DFT results

Within HSE06, a Pt interstitial defect (Pt_i) in α-quartz SiO2 (charge +1, spin 1/2, about C2 symmetry, nucleus: O with 2 Si at 1.61 to 1.63 Å, 2.67 Å from the atom with the most spin, mean of 2 alike) is found to have a principal ¹⁷O hyperfine value (smallest in size) of -18.6 MHz, a principal ¹⁷O hyperfine value (middle in size) of -18.6 MHz, a principal ¹⁷O hyperfine value (largest in size) of -27.8 MHz and a core-polarization part of the isotropic ¹⁷O hyperfine coupling of 1.91 MHz.
the gas-phase dissociation Li(OAc) → Li + OAc was studied in PBE0-D3(BJ)//ωB97X-D3(BJ) (remark: not checked against measurements), where its bond dissociation energy at 0 K equals 4.89 eV.
Within DLPNO-CCSD(T)/CBS//B3LYP-D4 plus ωB97M-V/SMD solvation with no outer waters, the aqueous equilibrium [ZnF3(H2O)2]⁻ + F⁻ ⇌ [ZnF4]²⁻ + 2 H2O (remark: the same calculation in ωB97M-V/SMD missed its lab check; the method's mean absolute error on like measurements is 9.5 log units) is found to have a log10 of the binding constant at 25 °C of 13.0.
Within HSE06 on r2SCAN geometries, an O atom (bonded to 2 In, 1 Ga and 1 Zn; 2.88 Å from the defect) at interstitial H (charge +1; as a hydroxyl; nearest metals In at 2.5 Å, Ga at 2.7 Å, In at 2.7 Å, In at 2.8 Å and In at 3.1 Å) in amorphous phase of In-Ga-Zn-O with 2:1:1 cation stoichiometry (remark: such values missed their lab check; a learned potential made the glass) is found to have a quadrupole coupling C_Q of ¹⁷O of -1.05 MHz.
gaseous Sn(allyl)2 (name: bis(allyl)tin) was studied in B2GP-PLYP-D3(BJ)//ωB97X-D3(BJ) (remark: not checked against measurements), where its vertical ionization energy equals 7.65 eV, its adiabatic ionization energy (the cation is rearranged) equals 7.14 eV, its adiabatic electron affinity (the anion is rearranged) equals 0.70 eV and its anion vertical detachment energy (the anion is rearranged) equals 1.17 eV.
NaCl-type Al0.83Sc0.17N with Y substituting 12.5% of the cations (stress-free, one quasi-random Al34Sc8Y6N48 cell) was studied in HSE06 on r2SCAN+rVV10 geometries (remark: the same calculation in r2SCAN+rVV10 missed its lab check), where its energy relative to the wurtzite phase equals 230.2 meV per formula unit.
The reaction Si-H + CH3OH → Si-OCH3 + H2 of one molecule with one Si-H bond in hydrogenated amorphous silicon nitride (SiN:H) with 20% H (modelled as Si44N62H26) (at one 1.47 Å bond picked as typical, with the attacked Si bonded to H at 1.47, N at 1.70, N at 1.73 and N at 1.78 Å, and the leaving H to 1 Si) was studied in r2SCAN on r2SCAN+rVV10 geometries (remark: the same calculation in r2SCAN+rVV10 missed its lab check on reaction energies; the glass is a bond-switching model), where its reaction energy (from the free gas and the empty glass, with the by-product removed to the gas, negative if favourable) equals -0.36 eV.
TaCl5/a-InGaZnO4, clean amorphous surface (coverage 0.86 per nm², intact) was studied in r2SCAN+rVV10 (remark: partly dissociated, with a bond stretched by over 18%; one small patch, and a learned potential made the glass; a bond of the surface opens), where its deformation energy of the surface equals 3.73 eV, its deformation energy of the adsorbate equals 2.76 eV, its interaction energy of the deformed adsorbate and surface equals -10.11 eV, its nonlocal dispersion term of the adsorption energy equals -0.40 eV, its zero-point energy change on adsorption equals 0.03 eV and its highest harmonic wavenumber of the adsorbate equals 409 cm-1.
Within PBEsol, the band of the Hf-O stretch of OH bonded to Hf (mixed with the torsion of OH bonded to Hf; 3 modes per cell) on hydroxylated (-111)-oriented monoclinic HfO2 surface with 2.3 × 10¹⁴ terminal and 2.3 × 10¹⁴ bridging OH per cm² (1.3 nm² cell) (remark: not checked against measurements; rough, from few k-points) is found to have an infrared intensity (per cell, summed over both in-plane directions) of 94 km/mol.
Ti42C17N41, amorphous phase (without spin, neighbours within 0.45 Å of the summed covalent radii) was studied in r2SCAN (remark: a learned potential made the glass), where its mean C-C distance equals 1.42 Å, its mean C-N distance equals 1.35 Å, its mean C-Ti distance equals 2.27 Å, its mean N-Ti distance equals 2.09 Å and its mean Ti-Ti distance equals 3.11 Å.
Ti(CH3CH(CH3)OH)(NH) adsorbed on N/Ti-terminated TiN(100) was studied in rev-vdW-DF2, where its shortest bond from adsorbate Ti to surface N equals 1.90 Å, its shortest bond from adsorbate Ti to surface Ti equals 2.82 Å, its shortest bond from adsorbate O to surface Ti equals 2.49 Å, its shortest bond from adsorbate N to surface Ti equals 2.11 Å, its longest C-C bond length within the adsorbate equals 1.52 Å and its Ti-O bond length within the adsorbate equals 2.14 Å.
the reaction [SiF3–OB(OH)3]⁻(aq) + HF2⁻(aq) (Si–O cleavage, borosilicate glass cluster model) (3 further explicit waters, etchant at 1 mol/L, associative path) was studied in r2SCAN-D4/SMD//B3LYP-D4 (remark: this method missed its lab check; continuum solvation is poor at so high a charge), where its Gibbs energy barrier at 25 °C (largest rise from the reactants or any minimum reached first) equals 27.4 kJ/mol and its log10 of the Eyring rate per bond in s⁻¹ (25 °C, 1 mol/L of etchant) equals 8.0.
An As dopant on a Ga site (As_Ga) in GaN (charge 0, atom: N with 4 Ga at 1.87 to 2.21 Å, 2.7 Å from the defect) was studied in r2SCAN ΔSCF (remark: such values missed their lab check), where its core-level N 1s binding-energy shift (relative to the perfect crystal) equals -1.46 eV, its initial-state part of the N 1s shift (relative to the perfect crystal) equals -1.36 eV and its final-state (screening) part of the N 1s shift (relative to the perfect crystal) equals -0.10 eV.
Within r2SCAN+rVV10//rev-vdW-DF2, cyclo[CH(O)CHCHCHCHCH]* → cyclo[CCHCH(O)CHCHCH]* + H* on Ir(111) (remark: not checked against measurements) is found to have a reaction energy (each species adsorbed separately) of 0.50 eV.
Within rev-vdW-DF2, boron incorporated at one Si lattice site 0.6 Å beneath the Si-terminated (111) surface of TiSi2 (C54) (axes a < b < c) (remark: the clean surface is partly reconstructed) is found to have a height of B above the clean surface's top atoms of -1.13 Å, a displacement of B from the lattice site of 0.52 Å, a distance from B to the nearest Si of 2.06 Å, a distance from B to the nearest Ti of 2.33 Å, a Bader charge of B of -1.23 e and a largest displacement of a host atom of 0.76 Å.
Within r2SCAN+rVV10+SOC, Be substituting for B in free-standing single-layer h-BN (remark: such values missed their lab check) is found to have a transition level above valence band (0/-1) of 1.07 eV and a transition level relative to the vacuum level (0/-1) of -4.97 eV.
Within r2SCAN+rVV10, a shorted capacitor of polar (Pca21) Hf0.5Zr0.5O2 (001) between NiO2-ended LaNiO3(001) electrodes (8 cation planes thick, ordered alloy, cubic perovskite LaNiO3 strained to fit the film, abrupt single-domain model, polarization counted from cubic fluorite, at the interface that the polarization points toward) (remark: not checked against measurements; the electrode is strained by up to 6.2%; an electrode reconstructed) is found to have an areal density of contacts from the film's O to the electrode's Ni of 7.6 per nm², a shortest length of contacts from the film's O to the electrode's Ni of 1.86 Å, a mean length of contacts from the film's O to the electrode's Ni of 1.86 Å, an areal density of contacts from the film's Hf to the electrode's O of 11.4 per nm², a shortest length of contacts from the film's Hf to the electrode's O of 2.26 Å and a mean length of contacts from the film's Hf to the electrode's O of 2.34 Å.
the gas-phase dissociative electron attachment e⁻ + TiEtCl2 → TiCl2 + C2H5⁻ was studied in B2GP-PLYP-D3(BJ)//ωB97X-D3(BJ) (remark: not checked against measurements), where its thermochemical threshold energy at 0 K equals 2.66 eV.
The O atom (of those within 4 Å) whose 1s level changes most at an O vacancy (charge 0) in amorphous ternary oxide containing indium and zinc in a mole ratio of 1 to 3 was studied in HSE06 on r2SCAN geometries (remark: such values missed their lab check; a learned potential made the glass; most sites may ionize in a larger cell; some sites aren't minima in HSE06; some sites include a lasting rearrangement of the glass), where its size of the quadrupole coupling C_Q of ¹⁷O (mean over the 3 sites where it's bonded to 4 Zn) equals 2.38 MHz.
H2F3⁻-induced splitting of Si(OH)2F-OSiH3 (SiO2 model cluster) at its Si–O bond under aqueous conditions (3 further explicit waters, etchant at 1 mol/L, associative path) was studied in PBE0-D3(BJ)/SMD//B3LYP-D4 (remark: this method missed its lab check; the change with temperature is unreliable), where its log10 of the Eyring rate per bond in s⁻¹ (80 °C, 1 mol/L of etchant) equals 5.7.
An As dopant on a Si site (As_Si) in β-Si3N4 (charge -1, As relaxed off the site, like an interstitial beside a vacancy, no free-carrier scattering, 1e20 defects/cm³) was studied in PBEsol (partly with r2SCAN force constants) + T-matrix and Boltzmann transport (remark: the same calculation in r2SCAN missed its lab check on dopants that give free carriers; the defect's scattering is probably a little low; this method makes the pure crystal's conductivity far too high), where its mean phonon-defect scattering rate (2 THz) equals 1.6 ns⁻¹, its mean phonon-defect scattering rate (3 THz) equals 14 ns⁻¹, its mean phonon-defect scattering rate (4 THz) equals 140 ns⁻¹, its mean phonon-defect scattering rate (6 THz) equals 150 ns⁻¹, its mean phonon-defect scattering rate (8 THz) equals 170 ns⁻¹ and its mean phonon-defect scattering rate (12 THz) equals 130 ns⁻¹.
The reaction SiHCl3(g) → SiHCl2* + Cl* (dissociative adsorption) at two neighbouring atoms of a step's edge (bare Si and bare Si) on otherwise H-covered Si(001)-2×1 with unrebonded SB steps (4.73 nm² cell) was studied in HSE06-D3(BJ)//r2SCAN+rVV10 (remark: not checked against measurements), where its adsorption energy before reaction (negative if bound) equals -0.58 eV and its reaction energy (from the separated reactants to the product) equals -2.64 eV.
a free-standing (011) slab of polar orthorhombic (Pca21) Hf0.5Zr0.5O2 with 8 cation layers (polar axis c, Hf and Zr in alternate planes, at -1.5% biaxial strain, with 1 × (OH⁻ added on the positive face and H⁺ added on the negative face) per 36 Å² cell) was studied in r2SCAN+rVV10 (remark: not checked against measurements), where its spacing between cation layers 1 and 2 (counted from the polarization's positive face) equals 1.428 Å, its spacing between cation layers 2 and 3 (counted from the polarization's positive face) equals 1.989 Å, its spacing between cation layers 3 and 4 (counted from the polarization's positive face) equals 1.755 Å, its spacing between cation layers 4 and 5 (counted from the polarization's positive face) equals 1.855 Å, its spacing between cation layers 5 and 6 (counted from the polarization's positive face) equals 1.770 Å and its spacing between cation layers 6 and 7 (counted from the polarization's positive face) equals 1.888 Å.
Within harmonic transition-state theory on r2SCAN+rVV10//rev-vdW-DF2, the reaction SiCl* + H* → HCl* + Si* on Mo(111) (remark: the same calculation in rev-vdW-DF2 missed its lab check on barriers; probably too high; only an estimate, as no saddle converged; a reactant or product has no intact minimum) is found to have a log10 of the forward rate constant in s⁻¹ (200 °C, per site at unit coverages) of -1.5, a log10 of the forward rate constant in s⁻¹ (300 °C, per site at unit coverages) of 1.3 and a log10 of the forward rate constant in s⁻¹ (400 °C, per site at unit coverages) of 3.3.